First-principles data

## Ca$_3$LaSi$_8$ (P$\bar{4}$m2), using the Ca$_3$LaGe$_8$ cell parameters
PBE results
remark: doubtful
DOS within ~0.4 eV of E$_F$: 0.351 states/eV per atom

## SnSi4C5 (R3m), +1% biaxial strain in the (0001) plane
GFN1-xTB (tight binding) results
average volume per atom: 11.9 Å³/atom